DFT results

formula; symmetry; method; result
ZrVGe; P4/nmm; r²SCAN; "stiffness coefficient c11 189 GPa; stiffness coefficient c12 136 GPa; stiffness coefficient c13 73.1 GPa; stiffness coefficient c33 300 GPa; stiffness coefficient c44 101 GPa; stiffness coefficient c66 150 GPa"
Sc6InGa2; Immm, #71; r²SCAN; "stiffness coefficient c11 126 GPa; stiffness coefficient c12 40.8 GPa; stiffness coefficient c13 45.2 GPa; stiffness coefficient c22 124 GPa; stiffness coefficient c23 48.4 GPa; stiffness coefficient c33 129 GPa"
Mg2RhGe2; C2/m; r²SCAN; stiffness coefficient c46 6.7 GPa
YMg2Au4Zn; R-3m; r²SCAN; "stiffness coefficient c11 154 GPa; stiffness coefficient c12 62.6 GPa; stiffness coefficient c13 76.0 GPa; stiffness coefficient c33 104 GPa; stiffness coefficient c44 18.6 GPa; stiffness coefficient c14 -13.0 GPa"
Ca3MgS4; P4/mmm; r²SCAN; "stiffness coefficient c11 120 GPa; stiffness coefficient c12 42.5 GPa; stiffness coefficient c13 28.1 GPa; stiffness coefficient c33 140 GPa; stiffness coefficient c44 38.8 GPa; stiffness coefficient c66 55.6 GPa"
Co2NiGe2; Pmma, #51; r²SCAN; "stiffness coefficient c44 108 GPa; stiffness coefficient c55 60.5 GPa; stiffness coefficient c66 111 GPa"
SrTa2Nb2O6; P4/mmm; r²SCAN; "stiffness coefficient c11 501 GPa; stiffness coefficient c12 106 GPa; stiffness coefficient c13 110 GPa; stiffness coefficient c33 338 GPa; stiffness coefficient c44 93.6 GPa; stiffness coefficient c66 125 GPa"
HfNbNiSi2; C2/m, #12; r²SCAN; stiffness coefficient c46 9.1 GPa